Simulation summary

crystal; space group; system; method; remark; result
MgP2SnS6; -; two-dimensional crystal, +1.6% biaxial strain in its plane; r2SCAN; -; electron affinity (EA) 3.8 eV
Nb3Co3Ge2Si; P-62m; -; PBE; doubtful; maximum local spin moment 0.421 μB
tetragonal RuFe2Pt; P4/mmm; -; PET-OMat-S (machine-learned potential); -; mean atomic volume 13 Å^3/atom
cubic KYSn2O6; Fm-3m; -; LDA; -; calculated minimum direct energy gap 1.206 eV